First-principles data

- HMnOCl [Cmc21], Zn substituting for Mn, 1 in 8: DFT (LDA) total magnetic moment per cell 5 Bohr magnetons, maximum site-projected spin moment 4.793 Bohr magnetons
- Sr$_2$NiPdSe$_4$ (strontium nickel palladium selenide) [#12]: optB88-vdW (remark: doubtful: it includes the strain energy of another functional's geometry) alloy formation enthalpy from the Cmcm parent compounds SrPdSe$_2$ and SrNiSe$_2$ 3.116 meV atom⁻¹
- geikielite (MgTiO$_3$), substitutional Fe impurity at the Mg site, 1/8 substitution: sX-LDA theoretical largest energy gap near the Fermi level 3.122 eV, theoretical occupied-unoccupied gap 1.742 eV, total magnetic moment per cell 4 Bohr magnetons, maximum site-projected spin moment 3.805 Bohr magnetons; vs experiment: undoped MgTiO3 (R-3): band gap 3.7 eV (298 K)
- NbSn$_4$S$_6$Se$_4$ [#156], substitutional P impurity at the Se site (site 3 of 4), 1/12 substitution: DFT (r2SCAN) (remark: doubtful: it includes the strain energy of another functional's geometry) substitution energy E$_{sub}$ 1.9 eV
- Cd5SSe4 [I-4m2]: DFT (r2SCAN) lattice parameter a 4.302 Å, unit-cell parameter c 30.38 Å
- hexagonal CsVCl$_3$, (11$\bar{2}$0) facet, film thickness 10.8 Å: HSEsol (remark: not the ground state) maximum site-projected spin moment 2.640 Bohr magnetons
- Ni3Sn-type La$_3$Al, (0001) facet, film thickness 8.1 Å: WC (remark: doubtful: it includes the strain energy of another functional's geometry) E$_{surf}$ 1.0 J/m2
- V$_6$GeAs [#200]: DFT (LDA) electronic DOS in a window of about ±0.4 eV centered on the Fermi energy 1.146 states/eV per atom
- ScCu$_2$Si (scandium copper silicide) [#63], (001) facet, film thickness 9.5 Å: BEEF-vdW (remark: doubtful: it includes the strain energy of another functional's geometry) E$_{surf}$ 1.6 J/m2
- KRbSn$_2$SO$_2$ [#12]: DFT (r2SCAN) volume 26 Å³ per atom
- intermetallic LaPd$_4$Sn$_2$ [#136]: rev-vdW-DF2 electronic DOS in a window of about ±0.4 eV centered on the Fermi energy 0.583 states/eV per atom
- ordered InAs$_{0.4}$Sb$_{0.6}$ [#12], neutral Sb-on-In antisite (site 1 of 3), 30-atom supercell, elemental reference states: hybrid DFT (HSE06) (remark: doubtful: it includes the strain energy of another functional's geometry) formation enthalpy 0.3 eV
- intermetallic TiTaCr$_4$ [#216], substitutional Sc impurity at the Ti site, 1/4 substitution: AM05 (remark: doubtful: it includes the strain energy of another functional's geometry) substitution energy E$_{sub}$ 0.7 eV
- intermetallic Pt$_8$Pd [#139], (110) facet, film thickness 11.7 Å: hybrid DFT (HSE06) electronic DOS in a window of about ±0.2 eV centered on the Fermi energy 1.239 states/eV per atom
- intermetallic Pt$_{12}$AgZn$_3$ [#123], neutral Zn-on-Pt antisite (site 2 of 5), 32-site supercell: DFT-PBEsol electronic DOS in a window of about ±0.4 eV centered on the Fermi energy 0.748 states/eV per atom
- Y$_2$SSeH$_2$ [#164], (11$\bar{2}$0) facet, film thickness 3.8 Å: hybrid DFT (HSE06) film thickness t from the outermost nuclear positions 2.507 Å, minimum distance between any two atoms 2.124 Å